Computed values

Cl₂P₂Ti₂Zn (space group Cm)
functional: PBEsol
E_f: -0.87 eV/atom

MoSSe, sheet
functional: HSE06@PBE
calculated band-gap energy: 2.01 eV